Simulation summary

Calculations on Cd7SnTe8 in F-43m with HSE06 hybrid DFT yield a computed band gap with SOC of 0.11 eV.

Calculations on a tetragonal ZnF2(110)/cubic GaP(110) stack with r²SCAN+rVV10 with HSE06 band edges yield a valence-band offset (ZnF2 minus GaP) of -3.94 eV and a conduction-band offset (ZnF2 minus GaP) of 0.000796 eV.

With r²SCAN+rVV10, we obtain for cubic Ge(100) covered by bcc V(100) (remark: this method failed a lab check: work of separation) an ideal work of separation (W_sep) of 3.48 J/m^2.

Calculations on a (0 1 0)-oriented surface of CrB-type SiY with r2SCAN meta-GGA yield a surface formation energy of 1.09 J/m^2.

Calculations on cubic LiBr(100) with a L21 Co2FeAl(100) overlayer with r²SCAN+rVV10 with HSE06 band edges (remark: this method failed a lab check: a barrier's change between two metals on one substrate) yield an n-SBH of 2.21 eV and a p-SBH of 3.92 eV.

Calculations on Ni on BeTe(110) with r²SCAN with HSE06 band edges (remark: this method failed a lab check: a barrier's change between two contacts on one III–V crystal; this method failed a lab check: a barrier's change between two nitrides or other such compounds on Si or Ge) yield an n-SBH of 1.37 eV and a p-SBH of 1.04 eV.

Calculations on a cubic RbCaF3(100)/orthorhombic BaTiO3(100) stack with r²SCAN+rVV10 with HSE06 band edges yield a valence-band offset (RbCaF3 minus BaTiO3) of -2.41 eV and a conduction-band offset (RbCaF3 minus BaTiO3) of 2.79 eV.

With r²SCAN+rVV10 with HSE06 band edges, we obtain for SiH on ZrSSe (remark: unreliable, as it has next to no gap) a conduction-band offset (SiH minus ZrSSe) of 2.30 eV.

Calculations on Im-3m Mo(110) on I-42m Cu2ZnGeSe4(001) with r²SCAN+rVV10 with HSE06 band edges (remark: this method failed a lab check: a barrier's change between two metals on one substrate) yield an n-SBH of 0.413 eV and a p-SBH of 0.383 eV.

Calculations on a cubic NaCl(100)/perovskite GdScO3(001) stack, coincidence cell 2 with r²SCAN+rVV10 with HSE06 band edges (remark: 4f levels left out) yield a valence-band offset (NaCl minus GdScO3) of -1.97 eV and a conduction-band offset (NaCl minus GdScO3) of -1.56 eV.

Calculations on W on a ZnS(110) substrate with r²SCAN with HSE06 band edges (remark: this method failed a lab check: a barrier's change between two contacts on one III–V crystal; this method failed a lab check: a barrier's change between two nitrides or other such compounds on Si or Ge) yield an n-SBH of 1.46 eV and a p-SBH of 1.90 eV.

Calculations on trigonal MgI2(01-11) covered by tetragonal TaO2(100), coincidence cell 3 with r²SCAN+rVV10 (remark: this method failed a lab check: work of separation) yield an ideal work of separation (W_sep) of 0.725 J/m^2.

Calculations on the Ge/ZnSe heterojunction on a (110) GaAs substrate with HSE06 + spin-orbit coupling yield a valence-band offset (Ge minus ZnSe) of 1.55 eV, a computed band gap Eg of Ge of 0.711 eV and a computed band gap Eg of ZnSe of 2.32 eV. When the interface of Ge with ZnSe is measured, the valence band offset is 1.4 eV (Ge's edge is the higher, average of several measurements, amorphous and crystalline Ge, photoemission).

Calculations on ReTa2W2 in I4/mmm (partner: MgO(001)) with r²SCAN+rVV10 yield an interfacial adhesion work with MgO(001) computed using r2SCAN+rVV10 of 2.43 J/m^2.

With r²SCAN+rVV10 with HSE06 band edges, we obtain for the ZrSeS/WS2 vdW heterojunction (remark: this method failed a lab check: barrier for holes) a valence-band offset (WS2 minus ZrSeS) of 0.358 eV.

With r²SCAN+rVV10, we obtain for AlO4Ta in P2/c (partner: Ni(111)) a r2SCAN+rVV10 work of adhesion Wad with Ni(111) of 1.37 J/m^2.

With G₀W₀@r²SCAN (with r²SCAN's spin-orbit coupling added), we obtain for CsK2YNb2O8 in P-3 a computed smallest direct gap from G0W0 with spin-orbit coupling of 6.95 eV and a computed difference between the direct and fundamental band gaps (G0W0+SOC) of 0.05 eV.

Calculations on pyrite-type N2Si with r2SCAN meta-GGA yield an in-plane strain for the best match to the GaN(0001) substrate without symmetry breaking of 1.4 %, an area of the smallest interface cell matching the GaN(0001) substrate to within 2% of 35 Å², an epitaxial strain on GaN(0001) (best simple symmetry-preserving lattice match) of 1.4 % and a misfit strain for the best simple lattice match to GaN(0001) of 1.4 %.

With r²SCAN+rVV10, we obtain for Y5C2Te3 in P63/mmc a bulk modulus of 87 GPa.

With r2SCAN meta-GGA, we obtain for S3TeZn4 in I-42m a bulk modulus of 69 GPa.

Calculations on cubic SnF3(100) covered by monoclinic As2Te3(201) with r²SCAN+rVV10 yield an ideal work of separation (W_sep) of 0.204 J/m^2, a d_min (film–substrate) of 3.00 Å and an interface dipole potential step ΔV of -0.733 eV.

Calculations on cubic Li2Te(111) covered by orthorhombic Cu3Sn(100) with r²SCAN+rVV10 yield a d_min (film–substrate) of 2.65 Å and an interface dipole potential step ΔV of 1.07 eV.

With r²SCAN+rVV10, we obtain for AlB2-type YSi2(10-10) covered by cubic CoSi2(110) an ideal work of separation (W_sep) of 2.29 J/m^2, a d_min (film–substrate) of 2.19 Å and a V_CPD of 0.488 eV.

Calculations on C3OsTa4 in P6_3/mmc with r2SCAN meta-GGA yield an in-plane strain for the best match to the AlN(0001) substrate without symmetry breaking of 0.2 %, an area of the smallest interface cell matching the AlN(0001) substrate to within 2% of 8 Å², an epitaxial strain on AlN(0001) (best simple symmetry-preserving lattice match) of 0.2 % and a misfit strain for the best simple lattice match to AlN(0001) of 0.2 %.